Calculated properties

A Sb(Mg) center in Li2CaMgCl6 (lithium calcium magnesium chloride) (R3) (1/4 substitution) was studied in AM05 (remark: doubtful: it includes the strain energy of another functional's geometry), where its substitutional energy equals 4.90 eV.